Calculated properties

Within r²SCAN+rVV10, a substrate-free HfO2 film 5 cation layers thick, cut parallel to the (101) plane of the tetragonal P42/nmc crystal (top and bottom surfaces each with 6 H2O added per 45 Å², Miller indices of the 3.6 × 3.6 × 5.2 Å cell) (remark: this method missed its lab check; the bare film is only metastable) is found to have an integral adsorption energy per H2O, starting from the uncovered film (negative for exothermic uptake) of -1.125 eV.
Within r²SCAN+rVV10, a polar o-phase (Pca21) Hf0.5Zr0.5O2 (011) film with 8 layers of metal ions and vacuum on both sides (polar c axis, alternating Hf and Zr planes, 3 O adsorbed as peroxide on each surface per 37 Å² cell) (remark: not checked against measurements; includes the effect of the field from its faces' net charge; the bare film is only metastable) is found to have a ΔE per O added as peroxide (from bare film + O2, ΔE < 0 favourable) of 0.362 eV.